a-InGaZnO$_{4}$, defect-free by r2SCAN with semicore states (remark: such values missed their lab check; a learned potential made the glass) -> mean size of the quadrupole coupling C_Q of ⁶⁷Zn (highest of 8 quenched samples) 25.0 MHz, scatter (1σ) of the mean size of the quadrupole coupling C_Q of ⁶⁷Zn (over 8 quenched samples) 1.6 MHz, mean size of the quadrupole coupling C_Q of ⁷¹Ga (mean over 8 quenched samples) 17.6 MHz, mean size of the quadrupole coupling C_Q of ⁷¹Ga (lowest of 8 quenched samples) 15.7 MHz, mean size of the quadrupole coupling C_Q of ⁷¹Ga (highest of 8 quenched samples) 19.5 MHz, scatter (1σ) of the mean size of the quadrupole coupling C_Q of ⁷¹Ga (over 8 quenched samples) 1.2 MHz